First-principles data

R-3c LaAlO3(01-12) on Fd-3m MgIn2S4(100) | r²SCAN+rVV10 | shortest nearest-neighbor distance across the interface 1.93 Å
NiAl (110)/SrTiO3 (110) interface | r²SCAN+rVV10 | shortest nearest-neighbor distance across the interface 1.81 Å | interface dipole (ID) 0.832 eV
Pt (100)/BeO (10-10) interface, lattice match 4 | r²SCAN+rVV10 | shortest nearest-neighbor distance across the interface 2.14 Å | interface dipole (ID) 1.18 eV
MoP (0001)/rhombohedral GeTe (11-20) interface | r²SCAN+rVV10 | shortest nearest-neighbor distance across the interface 2.48 Å | interface dipole (ID) -0.0101 eV
Fe (100)/MnAl (001) interface | r²SCAN+rVV10 | shortest nearest-neighbor distance across the interface 2.57 Å
tetragonal MoO2 (100)/trigonal SiO2 (10-10) interface | r²SCAN+rVV10 | shortest nearest-neighbor distance across the interface 1.65 Å
LaPt2 (110)/BP (110) interface | r²SCAN+rVV10 | shortest nearest-neighbor distance across the interface 2.23 Å | interface dipole (ID) -2.00 eV
TiSi2 (010) (Cmcm)/BP (110) interface | r²SCAN+rVV10 | shortest nearest-neighbor distance across the interface 2.14 Å | interface dipole (ID) -1.41 eV
AlB2-type YSi2 (10-10)/hexagonal BN (0001) interface | r²SCAN+rVV10 | shortest nearest-neighbor distance across the interface 3.37 Å | interface dipole (ID) 0.397 eV
Ge (100)/cubic SrZrO3 (100) interface | r²SCAN+rVV10 | shortest nearest-neighbor distance across the interface 1.94 Å | interface dipole (ID) 3.05 eV
HfTe2 (0001)/rhombohedral Ga2O3 (0001) interface | r²SCAN+rVV10 | shortest nearest-neighbor distance across the interface 2.93 Å | interface dipole (ID) -0.823 eV
ZrTe (10-10)/CdSiAs2 (101) interface | r²SCAN+rVV10 | shortest nearest-neighbor distance across the interface 2.68 Å | interface dipole (ID) 0.334 eV